formula & space group & case & functional & result \\
\hline
Ba$_2$TiSnO$_6$ & No. 123 & - & TASK & calculated min. direct gap 2.853 eV \\
NbGeO4 & Pc & on the lattice of NbZrO4 & PBE & mean density of states in a window of roughly ±0.4 eV centred on E$_F$ 0.275 states/eV per atom \\